Calculations on one H2S molecule on free-standing graphene with a ten-atom hole (two fused rings) whose 8 rim atoms each carry one H (at the transition state for passing through) with r2SCAN+rVV10 (remark: a lower path may be missing) yield an ω_harm of the guest (frozen membrane, 7th highest mode) of 156 1/cm.